DFT results

Task: estimate the r2SCAN+rVV10 result for CoSb2Se4 in C2/m.
Answer: valence-band density-of-states effective mass 1.1 mₑ, hole effective density of states (Nv) at room temperature 3e+19 cm^-3 and separation of the two highest valence bands in the VBM spin channel 0.25 eV

Q: What does r2SCAN+rVV10 give for In2Nb3Se4S2 in P-6m2?
A: The lightness (L*) is 71, the a* coordinate in CIELAB color space is -4, the b* value is -3 and the C*_ab is 5.

Q: What does DFT (r2SCAN) give for the 119Sn Mössbauer spectrum of Ca4Cu5Sn3 in Cm?
A: The average isomer shift relative to CaSnO3 or SnO2 is 1.83 mm/s.

Q: What does DFT (r2SCAN) give for Mn5Si3-type Nb5Si3?
A: The free-carrier plasma frequency is 2.28 eV, the square root of the mean-square Fermi velocity is 2.54 ×10⁵ m/s, the ρ·λ is 27.1 ×10⁻¹⁶ Ω m², the minimum unscreened plasma frequency is 1.98 eV, the max. plasma freq. is 2.78 eV and the resistivity–mean free path product along the best axis is 19.3 ×10⁻¹⁶ Ω m².